Calculated properties

Calculations on the first transition state in the aqueous cleavage of the Si-Si bond of SiF3-Si(SiH3)(GeH3)2 (a cluster model of SiGe) by HF2⁻ (3 further explicit waters, etchant at 1 mol/L, associative path; at this point: Si-F forms) with B3LYP-D4/C-PCM yield an interatomic distance r(Si-Si) for the bond to the departing group of 2.319 Å, a magnitude of the unstable-mode frequency of 124 cm^-1, a d(Si–F) of the forming bond of 2.328 Å and an entering group–reaction centre–leaving group angle of 77 degrees.
Calculations on intermediate 2 of the F⁻-induced Si-Si bond cleavage of SiF3-SiH2F, a cluster model of silicon, in water (3 further explicit waters, etchant at 1 mol/L, associative path; at this point: adduct) with B3LYP-D4/C-PCM yield an interatomic distance r(Si-Si) for the bond to the departing group of 2.375 Å, a Si–O distance to the incoming group of 2.006 Å and an angle between the newly formed bond and the leaving-group bond of 90 degrees.
With B3LYP-D4/C-PCM, we obtain for the first transition state in the aqueous oxidation of the Si-Si bond of Si(OH)3-Si(GeH3)3 (a cluster model of SiGe) by peracetic acid (3 further explicit waters, etchant at 1 mol/L, multistep oxidation; at this point: Si-O forms and H transfer) an interatomic distance r(Si-Si) for the bond to the departing group of 2.350 Å, a magnitude of the unstable-mode frequency of 406 cm^-1, a d(Si–O) of the forming bond of 2.210 Å and an entering group–reaction centre–leaving group angle of 81 degrees.
Calculations on the second transition state in the aqueous cleavage of the Si-Si bond of SiHF2-SiH3 (a cluster model of silicon) by OH⁻ with N(CH3)4⁺ (3 further explicit waters, etchant at 1 mol/L, its parts already together, associative path; at this point: Si-Si breaks and H transfer) with B3LYP-D4/C-PCM yield an interatomic distance r(Si-Si) for the bond to the departing group of 3.292 Å and a magnitude of the unstable-mode frequency of 126 cm^-1.
With B3LYP-D4/C-PCM, we obtain for the second transition state in the aqueous oxidation of the Si-Si bond of SiH(OH)-SiH2 in the ring SiH(OH)(SiH2)5 (a cluster model of amorphous silicon) by HO2⁻ (3 further explicit waters, etchant at 1 mol/L, multistep oxidation; at this point: Si-O forms, Si-Si breaks, O-O breaks and H transfer) an interatomic distance r(Si-Si) for the bond to the departing group of 2.529 Å and a magnitude of the unstable-mode frequency of 436 cm^-1.
Calculations on the first transition state in the aqueous oxidation of the Si-Si bond of Si(OH)3-SiH2PH2 (a cluster model of phosphorus-doped silicon) by HO2⁻ (3 further explicit waters, etchant at 1 mol/L, multistep oxidation; at this point: Si-O forms) with B3LYP-D4/C-PCM yield an interatomic distance r(Si-Si) for the bond to the departing group of 2.331 Å, a magnitude of the unstable-mode frequency of 91 cm^-1, a d(Si–O) of the forming bond of 2.414 Å and an entering group–reaction centre–leaving group angle of 76 degrees.
With B3LYP-D4/C-PCM, we obtain for the second transition state in the aqueous cleavage of the Si-Si bond of SiF3-SiF3 (a cluster model of silicon) by OH⁻ (3 further explicit waters, etchant at 1 mol/L, associative path; at this point: Si-Si breaks) an interatomic distance r(Si-Si) for the bond to the departing group of 3.319 Å and a magnitude of the unstable-mode frequency of 39 cm^-1.
Calculations on the gas-phase oxidative addition of Si2H6 to CoH(PF3)3 to form CoH(SiH3)2(PF3)3 with ωB97X-D3(BJ) yield a length of the broken Si–Si bond at the product geometry of 2.91 Å, a product Mayer bond order (MBO) for the broken Si–Si bond of 0.17, a product Co-Si bond length, shorter new bond of 2.27 Å, a Co-Si Mayer bond order of the shorter new bond in the product of 0.71, a length of the longer newly formed Co–Si bond in the product of 2.29 Å and a product Co-Si Mayer bond order, longer of the new bonds of 0.75.